Relaxed structures from a DFT study of CO adsorbed on Si-terminated tetragonal WSi2(112) precovered with 9.6 CO per nm²

They can include metastable forms and reference structures, such as a clean host or a free molecule. Learned potentials proposed many of the starting structures, and made any amorphous part.

A slab (C13O13Si60W24), relaxed in rev-vdW-DF2 with the first 48 atoms held:
110
Lattice="12.8777 0 0 -3.2607 9.6582 0 0 0 25" pbc="T T F"
Si 3.079 3.092 6
Si 9.518 3.092 6
Si -0.154 6.311 6
Si 6.285 6.311 6
Si 3.051 9.531 6
Si 9.49 9.531 6
Si 5.51 2.3 6.67
Si 11.949 2.3 6.67
Si 2.276 5.519 6.67
Si 8.715 5.519 6.67
Si -0.957 8.739 6.67
Si 5.482 8.739 6.67
W 1.479 1.485 7.322
W 7.918 1.485 7.322
W 4.685 4.705 7.322
W 11.124 4.705 7.322
W 1.451 7.924 7.322
W 7.89 7.924 7.322
Si 3.887 0.671 7.973
Si 10.326 0.671 7.973
Si 0.654 3.89 7.973
Si 7.093 3.89 7.973
Si 3.86 7.109 7.973
Si 10.299 7.109 7.973
Si 3.085 3.098 8.643
Si 9.524 3.098 8.643
Si -0.148 6.317 8.643
Si 6.29 6.317 8.643
Si 3.057 9.537 8.643
Si 9.496 9.537 8.643
W 5.493 2.283 9.294
W 11.932 2.283 9.294
W 2.26 5.503 9.294
W 8.699 5.503 9.294
W -0.973 8.722 9.294
W 5.465 8.722 9.294
Si 1.462 1.468 9.946
Si 7.901 1.468 9.946
Si 4.668 4.688 9.946
Si 11.107 4.688 9.946
Si 1.435 7.907 9.946
Si 7.874 7.907 9.946
Si 3.893 0.676 10.616
Si 10.332 0.676 10.616
Si 0.66 3.896 10.616
Si 7.099 3.896 10.616
Si 3.866 7.115 10.616
Si 10.304 7.115 10.616
W 3.065 3.055 11.329
W 9.503 3.088 11.336
W -0.139 6.306 11.309
W 3.056 9.548 11.251
W 9.463 9.524 11.338
W 6.271 6.295 11.373
Si 2.348 5.435 11.825
Si 11.927 2.278 11.921
Si 8.705 5.514 11.872
Si -1.011 8.744 11.92
Si 5.428 8.707 11.938
Si 5.495 2.282 11.951
Si 1.461 8.092 12.412
Si 11.15 4.754 12.62
Si 1.46 1.46 12.724
Si 7.854 1.476 12.68
Si 7.848 7.946 12.717
Si 4.676 4.733 12.761
W 3.913 0.701 13.321
W 10.3 0.712 13.346
W 0.634 3.888 13.333
W 3.741 7.123 13.265
W 10.355 7.144 13.323
W 7.126 3.89 13.408
Si 9.514 3.181 13.848
Si 1.203 6.256 13.809
Si 12.684 0.009 13.928
Si 3.115 3.168 13.881
Si 6.23 6.354 14.039
Si -0.319 8.039 14.41
Si 5.164 8.97 14.443
Si 2.799 9.31 14.386
Si 8.57 5.804 14.457
Si 5.629 2.11 14.659
Si 11.791 2.626 14.661
Si -1.219 5.581 14.95
C 10.019 8.056 15.138
C 3.186 0.774 15.195
C 3.458 6.654 15.203
C 9.977 0.882 15.337
C 1.228 3.844 15.263
C 7.271 3.535 15.384
C 4.401 3.315 15.564
C 6.069 7.73 15.643
C -0.168 1.29 15.716
C 6.121 0.623 16.072
C 11.283 3.94 16.058
C -0.352 7.067 16.14
O 2.848 0.862 16.308
C 8.799 5.679 16.31
O 3.305 6.473 16.341
O 9.938 8.148 16.32
O 1.438 3.884 16.41
O 9.808 1.024 16.485
O 7.414 3.39 16.538
O 4.255 3.85 16.603
O 0.047 0.998 16.826
O 6.444 7.58 16.754
O 6.397 0.655 17.221
O 11.05 3.83 17.223
O 0.062 7.098 17.246
O 8.903 5.709 17.45

A slab (C13O13Si60W24), relaxed in rev-vdW-DF2 with the first 48 atoms held:
110
Lattice="12.8777 0 0 -3.2607 9.6582 0 0 0 25" pbc="T T F"
Si 3.079 3.092 6
Si 9.518 3.092 6
Si -0.154 6.311 6
Si 6.285 6.311 6
Si 3.051 9.531 6
Si 9.49 9.531 6
Si 5.51 2.3 6.67
Si 11.949 2.3 6.67
Si 2.276 5.519 6.67
Si 8.715 5.519 6.67
Si -0.957 8.739 6.67
Si 5.482 8.739 6.67
W 1.479 1.485 7.322
W 7.918 1.485 7.322
W 4.685 4.705 7.322
W 11.124 4.705 7.322
W 1.451 7.924 7.322
W 7.89 7.924 7.322
Si 3.887 0.671 7.973
Si 10.326 0.671 7.973
Si 0.654 3.89 7.973
Si 7.093 3.89 7.973
Si 3.86 7.109 7.973
Si 10.299 7.109 7.973
Si 3.085 3.098 8.643
Si 9.524 3.098 8.643
Si -0.148 6.317 8.643
Si 6.29 6.317 8.643
Si 3.057 9.537 8.643
Si 9.496 9.537 8.643
W 5.493 2.283 9.294
W 11.932 2.283 9.294
W 2.26 5.503 9.294
W 8.699 5.503 9.294
W -0.973 8.722 9.294
W 5.465 8.722 9.294
Si 1.462 1.468 9.946
Si 7.901 1.468 9.946
Si 4.668 4.688 9.946
Si 11.107 4.688 9.946
Si 1.435 7.907 9.946
Si 7.874 7.907 9.946
Si 3.893 0.676 10.616
Si 10.332 0.676 10.616
Si 0.66 3.896 10.616
Si 7.099 3.896 10.616
Si 3.866 7.115 10.616
Si 10.304 7.115 10.616
W 3.069 3.069 11.335
W 9.532 3.086 11.335
W -0.148 6.313 11.317
W 6.269 6.314 11.325
W 3.038 9.537 11.266
W 9.471 9.52 11.342
Si 5.498 2.29 11.933
Si 11.932 2.276 11.929
Si 2.348 5.459 11.855
Si 8.685 5.527 11.88
Si -1.014 8.719 11.941
Si 5.445 8.729 11.934
Si 1.448 8.098 12.452
Si 11.154 4.738 12.589
Si 1.481 1.467 12.673
Si 4.679 4.728 12.702
Si 7.839 7.892 12.719
Si 7.819 1.372 12.822
W 7.118 3.912 13.231
W 3.877 0.696 13.338
W 0.633 3.926 13.312
W 3.842 7.168 13.275
W 10.341 0.689 13.393
W 10.285 7.117 13.437
Si 9.48 3.054 13.844
Si 1.127 6.303 13.833
Si 3.036 3.074 13.886
Si 6.285 6.214 13.926
Si 9.478 9.568 13.871
Si 2.955 9.488 14.139
Si 8.862 5.282 14.504
Si -0.423 8.097 14.484
Si 5.692 2.241 14.557
Si 5.374 8.809 14.643
Si 11.887 2.532 14.665
Si -1.127 5.584 15.002
C 1.271 3.904 15.231
C 3.43 6.737 15.214
C 3.594 0.65 15.344
C 7.129 3.168 15.281
C 9.73 7.713 15.282
C 10.332 0.607 15.415
C 4.393 3.438 15.377
C 0.167 1.194 15.47
C 6.315 7.42 15.595
C 3.95 9.573 15.855
C 11.373 3.86 16.054
C -0.434 7.11 16.213
O 3.22 6.602 16.347
O 7.591 3.445 16.388
O 1.493 3.959 16.376
O 4.295 4.03 16.399
C 8.666 5.069 16.407
O 9.45 7.957 16.39
O 3.545 0.696 16.506
O 0.733 0.991 16.489
O 10.356 0.61 16.582
O 6.558 7.077 16.707
O 7.164 0.278 16.983
O 11.197 3.733 17.225
O -0.07 7.195 17.334
O 8.951 5.366 17.483

A slab (C13O13Si60W24), relaxed in rev-vdW-DF2 with the first 48 atoms held:
110
Lattice="12.8777 0 0 -3.2607 9.6582 0 0 0 25" pbc="T T F"
Si 3.079 3.092 6
Si 9.518 3.092 6
Si -0.154 6.311 6
Si 6.285 6.311 6
Si 3.051 9.531 6
Si 9.49 9.531 6
Si 5.51 2.3 6.67
Si 11.949 2.3 6.67
Si 2.276 5.519 6.67
Si 8.715 5.519 6.67
Si -0.957 8.739 6.67
Si 5.482 8.739 6.67
W 1.479 1.485 7.322
W 7.918 1.485 7.322
W 4.685 4.705 7.322
W 11.124 4.705 7.322
W 1.451 7.924 7.322
W 7.89 7.924 7.322
Si 3.887 0.671 7.973
Si 10.326 0.671 7.973
Si 0.654 3.89 7.973
Si 7.093 3.89 7.973
Si 3.86 7.109 7.973
Si 10.299 7.109 7.973
Si 3.085 3.098 8.643
Si 9.524 3.098 8.643
Si -0.148 6.317 8.643
Si 6.29 6.317 8.643
Si 3.057 9.537 8.643
Si 9.496 9.537 8.643
W 5.493 2.283 9.294
W 11.932 2.283 9.294
W 2.26 5.503 9.294
W 8.699 5.503 9.294
W -0.973 8.722 9.294
W 5.465 8.722 9.294
Si 1.462 1.468 9.946
Si 7.901 1.468 9.946
Si 4.668 4.688 9.946
Si 11.107 4.688 9.946
Si 1.435 7.907 9.946
Si 7.874 7.907 9.946
Si 3.893 0.676 10.616
Si 10.332 0.676 10.616
Si 0.66 3.896 10.616
Si 7.099 3.896 10.616
Si 3.866 7.115 10.616
Si 10.304 7.115 10.616
W 3.089 3.076 11.308
W 9.507 3.073 11.34
W -0.16 6.305 11.297
W 6.295 6.295 11.306
W 3.019 9.533 11.326
W 9.465 9.528 11.348
Si 5.49 2.3 11.885
Si 8.724 5.514 11.889
Si -1.013 8.73 11.926
Si 5.46 8.721 11.89
Si 11.936 2.276 11.968
Si 2.274 5.512 11.997
Si 11.11 4.741 12.622
Si 1.464 7.906 12.633
Si 7.862 1.421 12.717
Si 1.481 1.463 12.687
Si 4.684 4.735 12.651
Si 7.897 7.921 12.677
W 0.705 3.913 13.244
W 3.931 7.167 13.237
W 10.247 0.648 13.305
W 3.886 0.697 13.315
W 7.189 3.9 13.313
W 10.339 7.079 13.288
Si 3.113 3.118 13.837
Si 9.595 3.081 13.835
Si -0.036 6.2 13.873
Si 6.202 6.229 13.862
Si 12.638 0.361 13.981
Si 2.935 9.47 14.069
Si 5.698 2.201 14.403
Si 8.438 5.929 14.525
Si -0.567 8.382 14.504
Si 5.462 8.707 14.609
Si -1.072 3.176 14.828
C 9.585 8.383 14.88
C 1.382 4.088 15.134
C 3.107 6.802 15.05
C 3.508 0.814 15.301
C 10.186 0.853 15.3
C 7.541 3.516 15.271
C 4.588 3.403 15.44
C -0.072 1.669 15.592
Si -1.922 6.154 15.646
C 3.976 9.477 15.763
O 9.194 8.226 16.041
O 2.693 6.701 16.126
C 6.227 7.786 16.162
O 1.622 4.187 16.274
C -1.372 4.37 16.336
C -0.77 7.607 16.337
O 3.385 0.974 16.449
O 7.679 3.246 16.4
O 4.503 4.085 16.393
C 9.108 5.886 16.381
O 10.144 0.997 16.461
O 0.477 1.45 16.613
O 7.052 0.035 16.915
O 6.201 7.434 17.252
O -0.373 7.887 17.421
O -1.297 4.168 17.513
O 8.701 5.636 17.47

A slab (C13O13Si60W24), relaxed in rev-vdW-DF2 with the first 48 atoms held:
110
Lattice="12.8777 0 0 -3.2607 9.6582 0 0 0 25" pbc="T T F"
Si 3.079 3.092 6
Si 9.518 3.092 6
Si -0.154 6.311 6
Si 6.285 6.311 6
Si 3.051 9.531 6
Si 9.49 9.531 6
Si 5.51 2.3 6.67
Si 11.949 2.3 6.67
Si 2.276 5.519 6.67
Si 8.715 5.519 6.67
Si -0.957 8.739 6.67
Si 5.482 8.739 6.67
W 1.479 1.485 7.322
W 7.918 1.485 7.322
W 4.685 4.705 7.322
W 11.124 4.705 7.322
W 1.451 7.924 7.322
W 7.89 7.924 7.322
Si 3.887 0.671 7.973
Si 10.326 0.671 7.973
Si 0.654 3.89 7.973
Si 7.093 3.89 7.973
Si 3.86 7.109 7.973
Si 10.299 7.109 7.973
Si 3.085 3.098 8.643
Si 9.524 3.098 8.643
Si -0.148 6.317 8.643
Si 6.29 6.317 8.643
Si 3.057 9.537 8.643
Si 9.496 9.537 8.643
W 5.493 2.283 9.294
W 11.932 2.283 9.294
W 2.26 5.503 9.294
W 8.699 5.503 9.294
W -0.973 8.722 9.294
W 5.465 8.722 9.294
Si 1.462 1.468 9.946
Si 7.901 1.468 9.946
Si 4.668 4.688 9.946
Si 11.107 4.688 9.946
Si 1.435 7.907 9.946
Si 7.874 7.907 9.946
Si 3.893 0.676 10.616
Si 10.332 0.676 10.616
Si 0.66 3.896 10.616
Si 7.099 3.896 10.616
Si 3.866 7.115 10.616
Si 10.304 7.115 10.616
W 9.501 3.05 11.331
W 3.072 3.09 11.345
W 6.29 6.304 11.298
W 3.021 9.51 11.313
W 9.497 9.543 11.251
W -0.17 6.298 11.358
Si 8.783 5.427 11.823
Si 5.505 2.264 11.922
Si 11.935 2.277 11.934
Si -0.996 8.706 11.881
Si 5.422 8.738 11.919
Si 2.25 5.533 11.963
Si 7.896 8.093 12.414
Si 1.434 1.501 12.64
Si 4.706 4.761 12.601
Si 11.104 4.682 12.717
Si 1.433 7.951 12.738
Si 7.888 1.427 12.75
W 10.37 0.698 13.319
W 10.235 7.09 13.304
W 3.835 0.694 13.38
W 0.676 3.915 13.371
W 7.087 3.881 13.375
W 3.921 7.155 13.374
Si 7.713 6.253 13.822
Si 6.285 0.001 13.934
Si 3.067 3.153 13.867
Si 9.552 3.16 13.901
Si -0.277 6.322 13.933
Si 6.171 8.009 14.418
Si -1.353 9.013 14.402
Si 9.183 9.306 14.485
Si 12.098 2.137 14.605
Si 5.356 2.522 14.586
Si 2.423 5.564 14.715
Si 5.353 5.5 14.926
C 9.513 0.772 15.138
C 9.927 6.439 15.18
C 3.446 1.037 15.323
C 7.628 3.755 15.314
C 3.659 7.806 15.27
C 0.703 3.868 15.396
C 0.982 6.67 15.428
C 10.796 3.209 15.581
C 6.112 1.313 15.874
C 3.773 4.873 16.019
C 12.483 0.746 16.109
C 6.265 6.995 16.102
O 9.086 0.837 16.223
O 9.766 6.13 16.29
C -1.382 8.601 16.277
O 3.199 1.266 16.45
O 0.836 7.368 16.397
O 3.577 7.995 16.424
O 7.82 3.752 16.464
O 0.732 3.849 16.563
O 10.619 3.577 16.687
O 6.201 0.972 16.984
O 3.692 4.467 17.139
O 6.72 6.995 17.196
O -0.237 0.872 17.274
O -1.626 8.467 17.384

A slab (C13O13Si60W24), relaxed in rev-vdW-DF2 with the first 48 atoms held:
110
Lattice="12.8777 0 0 -3.2607 9.6582 0 0 0 25" pbc="T T F"
Si 3.079 3.092 6
Si 9.518 3.092 6
Si -0.154 6.311 6
Si 6.285 6.311 6
Si 3.051 9.531 6
Si 9.49 9.531 6
Si 5.51 2.3 6.67
Si 11.949 2.3 6.67
Si 2.276 5.519 6.67
Si 8.715 5.519 6.67
Si -0.957 8.739 6.67
Si 5.482 8.739 6.67
W 1.479 1.485 7.322
W 7.918 1.485 7.322
W 4.685 4.705 7.322
W 11.124 4.705 7.322
W 1.451 7.924 7.322
W 7.89 7.924 7.322
Si 3.887 0.671 7.973
Si 10.326 0.671 7.973
Si 0.654 3.89 7.973
Si 7.093 3.89 7.973
Si 3.86 7.109 7.973
Si 10.299 7.109 7.973
Si 3.085 3.098 8.643
Si 9.524 3.098 8.643
Si -0.148 6.317 8.643
Si 6.29 6.317 8.643
Si 3.057 9.537 8.643
Si 9.496 9.537 8.643
W 5.493 2.283 9.294
W 11.932 2.283 9.294
W 2.26 5.503 9.294
W 8.699 5.503 9.294
W -0.973 8.722 9.294
W 5.465 8.722 9.294
Si 1.462 1.468 9.946
Si 7.901 1.468 9.946
Si 4.668 4.688 9.946
Si 11.107 4.688 9.946
Si 1.435 7.907 9.946
Si 7.874 7.907 9.946
Si 3.893 0.676 10.616
Si 10.332 0.676 10.616
Si 0.66 3.896 10.616
Si 7.099 3.896 10.616
Si 3.866 7.115 10.616
Si 10.304 7.115 10.616
W 3.06 9.539 11.246
W 3.068 3.059 11.332
W 9.5 3.088 11.344
W -0.155 6.316 11.313
W 9.453 9.525 11.31
W 6.277 6.297 11.361
Si -1.052 8.822 11.829
Si 11.936 2.292 11.938
Si 2.275 5.441 11.914
Si 8.701 5.484 11.866
Si 5.449 8.705 11.924
Si 5.494 2.256 11.953
Si 1.641 7.917 12.389
Si 7.867 1.48 12.634
Si 4.689 4.71 12.732
Si 11.159 4.713 12.66
Si 7.876 7.944 12.706
Si 1.44 1.435 12.771
W 3.933 0.626 13.283
W 10.328 0.731 13.328
W 3.833 7.083 13.288
W 10.345 7.093 13.334
W 0.702 3.914 13.41
W 7.107 3.859 13.411
Si -0.163 7.73 13.794
Si 3.152 3.101 13.872
Si 9.45 9.521 13.946
Si 9.425 3.134 14.013
Si 6.334 6.389 14
Si 1.65 6.143 14.388
Si 5.153 9.017 14.411
Si 2.787 9.243 14.423
Si 8.563 5.76 14.471
Si 5.65 2.042 14.635
Si 11.889 2.403 14.598
Si -0.82 5.507 14.936
C 3.196 0.533 15.153
C 3.886 6.53 15.218
C 9.956 0.868 15.316
C 1.186 3.582 15.337
C -2.474 7.722 15.25
C 10.603 3.501 15.357
C 7.15 3.578 15.395
C 6.201 7.824 15.535
C 4.365 3.152 15.58
C -0.181 1.025 15.71
O 11.013 4.651 15.978
C 6.128 0.571 16.089
C 0.661 6.293 16.088
O 2.847 0.506 16.259
C 8.629 5.761 16.346
O 3.952 6.299 16.361
O -2.343 7.933 16.392
O 9.782 0.915 16.47
O 1.378 3.436 16.479
O 7.241 3.485 16.561
O 6.732 7.75 16.591
O 4.146 3.543 16.671
O -0.023 0.744 16.841
O 6.4 0.641 17.235
O 0.735 6.788 17.167
O 8.738 5.804 17.482

A slab (C12O12Si60W24), relaxed in rev-vdW-DF2 with the first 48 atoms held:
108
Lattice="12.8777 0 0 -3.2607 9.6582 0 0 0 25" pbc="T T F"
Si 3.079 3.092 6
Si 9.518 3.092 6
Si -0.154 6.311 6
Si 6.285 6.311 6
Si 3.051 9.531 6
Si 9.49 9.531 6
Si 5.51 2.3 6.67
Si 11.949 2.3 6.67
Si 2.276 5.519 6.67
Si 8.715 5.519 6.67
Si -0.957 8.739 6.67
Si 5.482 8.739 6.67
W 1.479 1.485 7.322
W 7.918 1.485 7.322
W 4.685 4.705 7.322
W 11.124 4.705 7.322
W 1.451 7.924 7.322
W 7.89 7.924 7.322
Si 3.887 0.671 7.973
Si 10.326 0.671 7.973
Si 0.654 3.89 7.973
Si 7.093 3.89 7.973
Si 3.86 7.109 7.973
Si 10.299 7.109 7.973
Si 3.085 3.098 8.643
Si 9.524 3.098 8.643
Si -0.148 6.317 8.643
Si 6.29 6.317 8.643
Si 3.057 9.537 8.643
Si 9.496 9.537 8.643
W 5.493 2.283 9.294
W 11.932 2.283 9.294
W 2.26 5.503 9.294
W 8.699 5.503 9.294
W -0.973 8.722 9.294
W 5.465 8.722 9.294
Si 1.462 1.468 9.946
Si 7.901 1.468 9.946
Si 4.668 4.688 9.946
Si 11.107 4.688 9.946
Si 1.435 7.907 9.946
Si 7.874 7.907 9.946
Si 3.893 0.676 10.616
Si 10.332 0.676 10.616
Si 0.66 3.896 10.616
Si 7.099 3.896 10.616
Si 3.866 7.115 10.616
Si 10.304 7.115 10.616
W 3.094 3.058 11.325
W 9.491 3.082 11.34
W -0.16 6.338 11.285
W 3.06 9.542 11.268
W 9.474 9.516 11.331
W 6.276 6.301 11.373
Si 2.339 5.429 11.827
Si 11.924 2.289 11.914
Si 8.707 5.499 11.876
Si 5.443 8.714 11.931
Si -0.998 8.752 11.919
Si 5.488 2.28 11.957
Si 1.459 8.074 12.434
Si 11.138 4.738 12.6
Si 1.473 1.49 12.691
Si 4.642 4.704 12.743
Si 7.885 7.941 12.697
Si 7.839 1.466 12.769
W 0.608 3.906 13.133
W 3.912 0.71 13.311
W 10.339 0.697 13.343
W 3.773 7.117 13.275
W 10.386 7.133 13.342
W 7.079 3.913 13.393
Si 1.278 6.195 13.844
Si 2.871 3.204 13.938
Si 9.5 3.151 13.89
Si 9.461 9.623 13.898
Si 6.255 6.355 13.983
Si 2.872 9.368 14.289
Si 8.642 5.715 14.442
Si -0.272 8.021 14.388
Si 5.234 8.957 14.437
Si 11.954 2.643 14.625
Si 5.539 2.202 14.657
Si -0.965 5.506 14.882
C 3.328 0.687 15.24
C 3.517 6.657 15.219
C 10.058 7.926 15.186
C 10.169 0.846 15.353
C 6.905 3.873 15.394
C 4.197 3.317 15.518
C 0.045 1.313 15.618
C 6.142 7.723 15.63
C 6.267 0.802 15.944
C 11.52 3.92 16.046
C -0.237 7.059 16.111
C 9.043 5.444 16.259
O 9.935 8.101 16.346
O 3.107 0.712 16.385
O 3.388 6.476 16.36
O 10.07 0.94 16.511
O 3.935 3.729 16.598
O 6.894 3.927 16.564
O 0.4 1.071 16.707
O 6.529 7.514 16.726
O 6.697 0.833 17.05
O 11.434 3.817 17.232
O 0.163 7.106 17.222
O 9.224 5.517 17.389
